Calculated properties

Task: estimate the PET-OMat-S (machine-learned potential) result for CdInBiTe (No. 160).
Answer: isotropic shear modulus μ (Hill approximation) 13.72 GPa, modulus of elasticity (Hill average) 35.81 GPa, elastic stiffness constant C11 52.19 GPa, elastic stiffness constant C12 21.64 GPa, elastic stiffness constant C13 17.82 GPa and elastic stiffness constant C33 56.58 GPa

Task: estimate the PET-OMAD-S (machine-learned potential) result for CsRhSe2 (R3m).
Answer: isotropic shear modulus μ (Hill approximation) 26.80 GPa, modulus of elasticity (Hill average) 69.72 GPa, elastic stiffness constant C11 102.3 GPa, elastic stiffness constant C12 44.19 GPa, elastic stiffness constant C13 36.21 GPa and elastic stiffness constant C33 89.52 GPa

Q: What does PET-OMAD-S (machine-learned potential) give for C2GeSi7 (No. 160)?
A: The isotropic shear modulus μ (Hill approximation) is 56.61 GPa, the modulus of elasticity (Hill average) is 144.0 GPa, the elastic stiffness constant C11 is 165.3 GPa, the elastic stiffness constant C12 is 52.04 GPa, the elastic stiffness constant C13 is 71.16 GPa and the elastic stiffness constant C33 is 256.2 GPa.

Q: What does PET-OMat-S (machine-learned potential) give for MgNiO2 (No. 47)?
A: The isotropic shear modulus μ (Hill approximation) is 94.63 GPa, the modulus of elasticity (Hill average) is 237.2 GPa, the isotropic Poisson ratio (VRH) is 0.254, the longitudinal wave speed cL in a polycrystal is 7.562 km s⁻¹, the transverse wave speed cT in a polycrystalline solid is 4.345 km s⁻¹ and the Debye temperature (elastic) is 677.8 K.

Task: estimate the PET-MAD-S 1.6 (machine-learned potential) result for RbCdIrIBr3Cl2 (No. 1).
Answer: isotropic shear modulus μ (Hill approximation) 6.44 GPa, modulus of elasticity (Hill average) 16.97 GPa, maximum phonon frequency at Γ (simulation cell) 305.4 cm⁻¹, ΔE_mix vs. C2 RbCdIrBr4Cl2 and C2 RbCdIrI4Cl2 -3.045 meV/atom, isotropic Poisson ratio (VRH) 0.318 and longitudinal wave speed cL in a polycrystal 2.310 km s⁻¹

Q: What does PBEsol give for Al2NP (No. 156)?
A: The isotropic shear modulus μ (Hill approximation) is 55.51 GPa, the modulus of elasticity (Hill average) is 143.8 GPa, the elastic stiffness constant C11 is 185.8 GPa, the elastic stiffness constant C12 is 79.28 GPa, the elastic stiffness constant C13 is 70.06 GPa and the elastic stiffness constant C33 is 248.5 GPa.

Task: estimate the PBEsol result for Ca2ThTe3S (No. 38).
Answer: isotropic shear modulus μ (Hill approximation) 19.51 GPa, modulus of elasticity (Hill average) 48.28 GPa, maximum phonon frequency at Γ (simulation cell) 227.0 cm⁻¹, ΔE_mix vs. Cmmm Ca2ThTe4 and Cmmm Ca2ThS4 -0.832 meV/atom, isotropic Poisson ratio (VRH) 0.237 and longitudinal wave speed cL in a polycrystal 3.306 km s⁻¹

Q: What does r2SCAN give for AgGaO2 (No. 12)?
A: The isotropic shear modulus μ (Hill approximation) is 49.50 GPa, the modulus of elasticity (Hill average) is 134.7 GPa, the maximum phonon frequency at Γ (simulation cell) is 668.1 cm⁻¹, the isotropic Poisson ratio (VRH) is 0.361, the longitudinal wave speed cL in a polycrystal is 5.605 km s⁻¹ and the transverse wave speed cT in a polycrystalline solid is 2.616 km s⁻¹.

Q: What does PET-OMat-S (machine-learned potential) give for HfPd6Zn (No. 123)?
A: The isotropic shear modulus μ (Hill approximation) is 54.82 GPa, the modulus of elasticity (Hill average) is 147.2 GPa, the elastic stiffness constant C11 is 201.6 GPa, the elastic stiffness constant C12 is 129.5 GPa, the elastic stiffness constant C13 is 137.5 GPa and the elastic stiffness constant C33 is 185.2 GPa.

Q: What does HISS give for Ba2N2Te (C2/m)?
A: The isotropic shear modulus μ (Hill approximation) is 22.34 GPa, the modulus of elasticity (Hill average) is 56.87 GPa, the isotropic Poisson ratio (VRH) is 0.273, the longitudinal wave speed cL in a polycrystal is 3.717 km s⁻¹, the transverse wave speed cT in a polycrystalline solid is 2.078 km s⁻¹ and the Debye temperature (elastic) is 227.8 K.

Task: estimate the PET-OMAD-S (machine-learned potential) result for Hg3PbS4 (No. 215).
Answer: isotropic shear modulus μ (Hill approximation) 6.86 GPa, modulus of elasticity (Hill average) 19.74 GPa, maximum phonon frequency at Γ (simulation cell) 261.4 cm⁻¹, isotropic Poisson ratio (VRH) 0.439, longitudinal wave speed cL in a polycrystal 2.991 km s⁻¹ and transverse wave speed cT in a polycrystalline solid 0.984 km s⁻¹

Task: estimate the PBEsol result for Ba3Hf2ZrO9 (No. 164).
Answer: isotropic shear modulus μ (Hill approximation) 103.2 GPa, modulus of elasticity (Hill average) 256.8 GPa, elastic stiffness constant C11 299.5 GPa, elastic stiffness constant C12 95.04 GPa and elastic stiffness constant C13 107.3 GPa